DFT results

With LAK on r²SCAN geometries, we obtain for an O atom (bonded to 1 In and 3 Zn at 2.02 to 2.04 Å) in amorphous 1:3:2 indium-gallium-zinc oxide (defect-free quenched configuration #7) (remark: such values missed their lab check; a learned potential made the glass) a ¹⁷O quadrupolar coupling constant C_Q of -2.19 MHz.

With HSE06 on r²SCAN geometries, we obtain for an O atom (bonded to 1 In, 1 Ga and 1 Zn; 2.91 Å from the defect) at interstitial H (charge -1; as a hydroxyl; nearest metals Ga at 2.5 Å, Zn at 2.7 Å, In at 2.8 Å, In at 3.1 Å and In at 3.1 Å) in a-InGaZnO4 (low density, 4.75 g/cc) (remark: such values missed their lab check; a learned potential made the glass; metals trap two of the electrons, and in HSE06 such forms are almost never as stable as charge +1; includes a lasting rearrangement of the glass; the sign means little, as η is near 1) a ¹⁷O quadrupolar coupling constant C_Q of 5.36 MHz.